formula & space group & case & functional & remark & result \\
\hline
VWO$_4$ & P2$_1$/c & (010) biaxial strain, ε = -1.6% & PET-OMat-S (machine-learned potential) & - & energy relative to the unstrained cell 4.925 meV/atom; mean in-plane stress, positive in tension -4.255 GPa \\
HT-clinoenstatite magnesium metasilicate & - & (001) biaxial strain, ε = +1.5% & rigid-ion Morse (force field) & - & energy relative to the unstrained cell 2.134 meV/atom; mean in-plane stress, positive in tension 1.957 GPa \\
Sn$_2$GePb$_5$ & Pmm2 & under biaxial strain of +3% in the (001) plane, other dimensions fixed & MACE-MPA-0 (machine-learned potential) & - & energy relative to the unstrained cell 11.66 meV/atom; mean in-plane stress, positive in tension 1.529 GPa \\
ordered Mg$_{0.5}$Zn$_{0.5}$Sn$_2$O$_5$ & Amm2 & (001) biaxial strain, ε = -1% & PET-OMat-S (machine-learned potential) & - & energy relative to the unstrained cell 1.860 meV/atom; mean in-plane stress, positive in tension -2.328 GPa \\
Ti$_2$PbSrO$_6$ & P4/mmm & (001) biaxial strain, ε = -0.75% & revTPSS & - & energy relative to the unstrained cell 1.892 meV/atom; mean in-plane stress, positive in tension -2.856 GPa \\
ordered Sc$_{0.75}$Al$_{0.25}$N & Pmmm & (100) biaxial strain, ε = +0.75% & DFT (r2SCAN) & - & energy relative to the unstrained cell 1.724 meV/atom; mean in-plane stress, positive in tension 3.786 GPa \\
BiSbSe$_2$Te & - & two-dimensional structure, biaxial strain ε$_∥$ = +2% & PET-OMat-S (machine-learned potential) & - & energy relative to the unstrained cell 5.430 meV/atom; mean in-plane stress, positive in tension 1.357 N/m \\
SnBaF6 & R-3 & +1.5% biaxial strain in the (0001) plane, other dimensions held & PET-OMAD-S (machine-learned potential) & - & energy relative to the unstrained cell 1.646 meV/atom; mean in-plane stress, positive in tension 1.110 GPa \\
HfTiMoN3 & P3m1 & -4.5% biaxial strain in the (11-20) plane, other dimensions held & PET-OMat-S (machine-learned potential) & - & energy relative to the unstrained cell 86.47 meV/atom; mean in-plane stress, positive in tension -33.18 GPa \\
In3GaSe3S & - & sheet, +1.5% biaxial strain in its plane & PET-MAD-S 1.6 (machine-learned potential) & - & energy relative to the unstrained cell 3.503 meV/atom; mean in-plane stress, positive in tension 1.084 N/m \\
MoCrB$_8$ & C2/m & (010) biaxial strain, ε = +3% & PET-OMat-S (machine-learned potential) & - & energy relative to the unstrained cell 30.50 meV/atom; mean in-plane stress, positive in tension 19.32 GPa \\
AlH$_3$ (aluminum hydride) & R$\bar{3}$c & ε_[0001] = +2%, uniaxial & DFT-PBE & - & energy relative to the unstrained cell 1.026 meV/atom; uniaxial stress, positive in tension 2.108 GPa \\
Al$_2$Ru & I4/mmm & (001) biaxial strain, ε = +0.5% & MACE-MPA-0 (machine-learned potential) & - & energy relative to the unstrained cell 0.679 meV/atom; mean in-plane stress, positive in tension 1.560 GPa \\
cubic diamond (carbon) & - & (110) biaxial strain, ε = +2% & DFT-PBE & - & energy relative to the unstrained cell 15.83 meV/atom; mean in-plane stress, positive in tension 22.36 GPa \\
chalcopyrite silver aluminum telluride & - & under biaxial strain of +1.6% in the (001) plane, other dimensions fixed & PET-OMat-S (machine-learned potential) & - & energy relative to the unstrained cell 4.500 meV/atom; mean in-plane stress, positive in tension 1.350 GPa \\
rhombohedral potassium niobate & R3m & (0001) biaxial strain, ε = +1.6% & DFT-PBE & - & energy relative to the unstrained cell 4.584 meV/atom; mean in-plane stress, positive in tension 3.581 GPa \\
thortveitite (Sc2Si2O7) & C2/m & +1% biaxial strain in the (001) plane & PET-MAD-S 1.6 (machine-learned potential) & - & energy relative to the unstrained cell 1.685 meV/atom; mean in-plane stress, positive in tension 2.327 GPa \\
Cu$_4$SrAs$_2$ & R$\bar{3}$m & (0001) biaxial strain, ε = -2% & MACE-MPA-0 (machine-learned potential) & - & energy relative to the unstrained cell 8.562 meV/atom; mean in-plane stress, positive in tension -4.107 GPa \\
Ni$_2$YSi$_2$ & I4/mmm & ε_[001] = -2%, uniaxial & PET-OMat-S (machine-learned potential) & - & energy relative to the unstrained cell 3.140 meV/atom; uniaxial stress, positive in tension -3.378 GPa \\
GaCuSeTe & I2$_1$2$_1$2$_1$ & under biaxial strain of +3% in the (001) plane, other dimensions fixed & DFT (LDA) & - & energy relative to the unstrained cell 18.20 meV/atom; mean in-plane stress, positive in tension 3.886 GPa \\
AlGaO$_3$ & Cm & (001) biaxial strain, ε = +2% & DFT-PBEsol & - & energy relative to the unstrained cell 8.393 meV/atom; mean in-plane stress, positive in tension 6.985 GPa \\
ordered SrHf$_{0.5}$Ti$_{0.5}$O$_3$ & Pmm2 & under biaxial strain of +3% in the (001) plane, other dimensions fixed & DFT (r2SCAN) & - & energy relative to the unstrained cell 28.53 meV/atom; mean in-plane stress, positive in tension 11.15 GPa \\
CdZnO2 & P-4m2 & +0.75% uniaxial strain along [100] & DFT-PBE & - & energy relative to the unstrained cell 0.182 meV/atom; uniaxial stress, positive in tension 0.596 GPa \\
NiPtFeMn & P4mm & (110) biaxial strain, ε = -2.4% & DFT-PBEsol & doubtful & energy relative to the unstrained cell 13.53 meV/atom \\